According to r2SCAN+rVV10 with the gap of HSE06, with independent particles, GaAgP2S6 (space group #5) (gap: HSE06) has a thickness for an optical density of 3 at 193 nm of 61 nm, a film's refractive index n at 193 nm of 2.77 and a film's extinction coefficient k at 193 nm of 1.66.